Computed values

Nb4VGe3 (101) surface (space group I4/mcm), 11.2 Å slab by HSE12s (remark: doubtful: it includes the strain energy of another functional's geometry) -> γ_surf 2.18 J/m²
AuAg8 (100) surface (space group I4/mmm), 4.3 Å slab by GAM (remark: doubtful: it includes the strain energy of another functional's geometry) -> γ_surf 0.70 J/m²
Ag3AsS4 (100) surface (space group I-42m), 5.6 Å slab by DFT-LDA (remark: doubtful: it includes the strain energy of another functional's geometry) -> γ_surf 0.49 J/m²
NiTaO4 (space group I41md), (110) surface, 9.3 Å film by PBEsol+U (remark: doubtful: it includes the strain energy of another functional's geometry) -> γ_surf 0.96 J/m²
MoPd3 (100) surface (space group I4/mmm), 5.7 Å slab by rev-vdW-DF2 (remark: doubtful: it includes the strain energy of another functional's geometry) -> γ_surf 2.42 J/m²
K2TlBr3 (001) surface (space group Immm), 7.0 Å slab by LAK (remark: doubtful: it includes the strain energy of another functional's geometry) -> γ_surf 0.30 J/m²
Ga2AlBAs4 (11-20) surface (space group R3m), 7.7 Å slab by SevenNet-0 (machine-learned potential) -> γ_surf 0.34 J/m²
NbPtSi (space group Pnma), (010) surface, 5.7 Å film by HISS (remark: doubtful: it includes the strain energy of another functional's geometry) -> γ_surf 2.68 J/m²
ScPd6Ga2 (space group C2/m), (110) surface, 7.7 Å film by HISS (remark: doubtful: it includes the strain energy of another functional's geometry) -> γ_surf 1.40 J/m²
Zr2S (11-20) surface (space group P-3m1), 3.5 Å slab by r2SCAN+SOC -> γ_surf 1.69 J/m²
Mg2Si3O8 (110) surface (space group C2/m), 4.7 Å slab by GGA-PBEsol -> γ_surf 1.11 J/m²
ZnSe (11-20) surface (space group R3m), 9.9 Å slab by r²SCAN -> γ_surf 0.39 J/m²; vs lab value: ZnSe (F-43m): surface energy = 0.6 J/m² ((110) face, fracture energy, fracture experiments)